Calculated properties

bare TiN(100), surface N atom (bonded to 5 Ti, and to Si of the adsorbate; 0.3 Å above the adsorbate-free surface's top heavy atom) beside intact adsorbed Si2Cl6, coverage 0.86 per nm² by r2SCAN+rVV10 (remark: partly dissociated, with a bond stretched by over 18%) → shortest bond length N-Ti 2.22 Å, longest bond length N-Ti 2.40 Å, bond length N-Si (to the adsorbate) 1.84 Å